clean Si(001)-2×1 terminated by a monolayer of Ge, reaction SiH4(g) → SiH3* + H* (dissociative adsorption) at the two atoms of one dimer (bare Ge and bare Ge), surface supercell of 2.36 nm² by HSE06-D3(BJ)//r2SCAN+rVV10 (remark: not checked against measurements) -> pre-reaction adsorption energy, negative when bound -0.43 eV, reaction energy from separated reactants to product -1.67 eV